According to DFT-HSE06, BaKLaO9ReTi2 in No. 156 has a magnetic moment of 0.0 μB/atom.